First-principles data

Within DD-r2SCAN + one-dimensional multiphonon theory with HSE06 coupling, a substitutional tin impurity at the arsenic site (SnAs) in ZB GaAs (total magnetization (μB): 1 for q = 0, 0 for q = -1) (remark: from an extrapolated curve; near or past the s-wave limit, so it only shows fast capture; such values missed their lab check badly, and real capture can be far faster) is found to have a σp(T = 300 K) for direct multiphonon capture of a hole at a defect of charge -1 of 3.7e-14 cm². The recoil ejection of H from the surface of H-terminated Si(111) (one H per surface Si) after addition of 3.5 HCl per nm² (H knocked outward at 0° to the surface normal, starting 0.20 Å below the highest atom, 1 H-Si bond to the substrate, 1.15 nm² supercell at 0 K) was studied in r²SCAN (remark: this method missed its lab check on differences between elements' cohesive energies), where its ΔE for removal of neutral H to infinity (all atoms frozen) equals 3.83 eV. Within RPBE//rev-vdW-DF2, the elementary step SiCl4* → SiCl3* + Cl* on the Si-terminated ZrSi2(021) surface, axes c < a < b (remark: DFT didn't follow the whole path) is found to have an ETS relative to the gas-phase reactant of 0.95 eV. An O atom (neighbours Ga at 1.87 Å (which has 4 O), In at 2.06 Å (4 O), In at 2.09 Å (5 O)) in amorphous In-Ga-Zn oxide (In:Ga:Zn = 2:1:2) (defect-free, quenched sample 7) was studied in LAK ΔSCF on r2SCAN geometries (remark: not checked against measurements; a learned potential made the glass), where its oxygen 1s core-level binding energy minus its mean value in the film without defects equals 0.34 eV. Within r2SCAN+rVV10, (Y, Al) co-substituted perovskite BaTiO3 (2 Y on Ba sites and 2 Al on Ti sites per 8 formula units) (Cm (No. 8), single SQS cell at zero stress, a ≤ b ≤ c in the pseudocubic setting) (remark: not checked against measurements; includes local shifts around the defects) is found to have an average polar displacement of Ti along a of 0.025 Å, a mean Ti polar displacement along the b axis of 0.025 Å and a mean polar off-centring of titanium along the c axis of 0.131 Å. a single Cu atom adsorbed on bare Ge(100) in the p(2×2) asymmetric-dimer reconstruction (before reaction with the surface) was studied in rev-vdW-DF2 (remark: the same calculation in r2SCAN+rVV10 missed its lab check; an atom lies within the surface), where its single-atom adsorption strength relative to the gas-phase atom (higher = more strongly bound) equals 3.08 eV. Within HSE06, an O vacancy near the interface of HfO2/SiO2 on Si(001) (model 2) (2.0 Å from the second SiO2/HfO2 interface, numbered 3, into amorphous HfO2, 3 Hf bonded) (remark: one site in one model) is found to have a net spin magnetic moment in charge state 0 of 0.00 Bohr magnetons and a minimum Hf–Hf distance across the vacancy (q = 0) of 3.30 Å. the Ga(OH)2(H2O)-AsH2 + H2O2 reaction in water (Ga–As bond oxidation, cluster model of GaAs) (stepwise oxidation mechanism, 3 additional explicit waters, etchant concentration 1 mol/L) was studied in ωB97M-V/C-PCM//B3LYP-D4 (remark: this method missed its lab check; probably too high, as this functional overestimates saddles with a long O-O bond; includes the metal's uptake of water; the metal may hold too few waters), where its Gibbs energy of the second transition state relative to the separated reactants (Ga-O forms, As-O forms, Ga-As breaks and O-O breaks, 25 °C) equals 120.3 kJ/mol. Within PBEsol, the band of the in-plane vibration of H bonded to three Ru (the higher in wavenumber of 2 such; one mode per cell) at the reacting site after the step EtSH → SEt* + H* (EtSH dissociates at a bond to H) on bare Ru(0001) surface (cell area 1.0 nm²) (remark: not checked against measurements; the product may have lower forms) is found to have an infrared intensity per cell for polarization perpendicular to the surface of 0.6 km/mol. Within PBEsol ΔSCF on r2SCAN+rVV10 geometries, a surface C atom (bonded to H and 2 Si, and to O of the adsorbate; 0.3 Å above the adsorbate-free surface's top heavy atom) beside adsorbed atomic O on 4H-SiC(000-1) with a full monolayer of hydrogen atop the surface carbon atoms (adsorption density 1.02 nm⁻²) (remark: at best metastable, as a reacted form is lower; a bond of the surface opens) is found to have a binding energy Eb of the carbon 1s level with respect to the vacuum level of the surface without adsorbates (calibrated to one measured line) of 288.04 eV and a XPS chemical shift of C 1s from the substrate component of 1.89 eV. Within ωB97M-V//ωB97X-D3(BJ), gaseous Sb(NEtMe)2 (name: bis(ethylmethylamido)antimony) (remark: not checked against measurements) is found to have an adiabatic IP of 5.95 eV. The recoil ejection of HfBr from the surface of Br-substituted a-HfO2 that started with 6.7 OH per nm², with 0.8 Br per nm² replacing OH (recoil group: whole HfBr, direction: outward normal, Hf-O bonds to surface: 6, depth of group's Hf below highest atom: 2.37 Å, cell: 1.19 nm², temperature: 0 K) was studied in HSE06 on r2SCAN geometries (remark: not checked against measurements; a learned potential made the glass), where its rigid separation energy of neutral HfBr from the surface (no atoms relaxed) equals 20.99 eV. the elementary step CHCHCCHCHC* + * → CHCHCCHCH* + C* on Rh(100) was studied in RPBE//rev-vdW-DF2, where its reaction barrier measured from the adsorbed reactant equals 0.84 eV. Within HSE06, the calcium-vacancy pair (CaAl–VO) in α-Al2O3 in R-3c (charge 0, spin 1/2, about C1 symmetry, nucleus: Al with 5 O at 1.76 to 1.98 Å, 3.79 Å from the atom with the most spin) is found to have a ²⁷Al CQ of 6.16 MHz, an asymmetry parameter η of 0.28, an atomic spin population (Voronoi partitioning) of 0.081 electrons, a site-projected net spin of s character (PAW sphere) of 0.003 electrons, an atomic p spin population ρp (PAW sphere) of 0.009 electrons and a d-orbital spin population in the atom's PAW sphere of 0.006 electrons. Within ωB97X-D3(BJ), the pre-reaction complex of the gas-phase protonolysis Ta(N(CH3)2)5 + CH3OH → Ta(N(CH3)2)4(CH3O) + HN(CH3)2 (spin multiplicity 1) is found to have a relative entropy at 298 K and 1 bar (vs. separated reactants) of -176.5 J/(mol K) and a Hirshfeld fragment charge (first reactant) of -0.19 e. Within r2SCAN+rVV10, a gain peak (mostly the antisymmetric deformation of CH3 bonded to N; the lower in wavenumber of 2 such) in the infrared difference spectrum (after less before, reacting groups only, field normal to the surface, 20 cm-1 line width) of the step C-H* + Hf(NMe2)4 → C-Hf(NMe2)3* + HNMe2 on diamond(111), with one H on each top C atom (0.9 nm² cell) (remark: not checked against measurements; the product may have lower forms) is found to have an IR band strength gained per cell, quoted for a single line with the same peak height of 16 km/mol.